[a mean-field microkinetic model on r2SCAN+rVV10//rev-vdW-DF2 (worse than guessing on published processes)] thermal ALD of ruthenium on Ru(0001) with RuCp(CO)2Et as the precursor and HCOOH as the co-reactant, doses: 10 Pa for 2 s then 100 Pa for 10 s, with 5 s purges (remark: this model missed its lab check; the model has no sink for the precursor's carbon, so any that stays limits growth; no growth of Ru, with solid C favoured; that may be false, as this functional puts deposition too far uphill): net growth per cycle (GPC) of Ru at 100 °C = 0.00 atoms/nm², net growth per cycle (GPC) of Ru at 200 °C = 0.00 atoms/nm², net growth per cycle (GPC) of Ru at 300 °C = 0.00 atoms/nm²
[ωB97M-V//ωB97X-D3(BJ)] gas-phase dissociation Fe(CO)3(SMe2)⁻ → Fe(CO)3⁻ + Me2S (remark: not checked against measurements; a ground state's spin is unsure): energy of dissociation at 0 K = 0.86 eV